DFT results

1. ordered In0.5Al0.5P (P-4m2, tetragonal), Ru_In defect: HSE06 d_min(Ru–P), q = -2 2.36 angstrom, off-center displacement of Ru (charge state -2) 0.01 angstrom
2. ordered Ga0.25Al0.75P (P-43m, cubic), Ru_Al defect, an ordered alloy: r²SCAN d_min(Ru–P), q = +1 2.29 angstrom, off-center displacement of Ru (charge state +1) 0.01 angstrom, d_min(Ru–P), q = 0 2.30 angstrom, off-center displacement of Ru (charge state 0) 0.07 angstrom, d_min(Ru–P), q = -2 2.34 angstrom, off-center displacement of Ru (charge state -2) 0.01 angstrom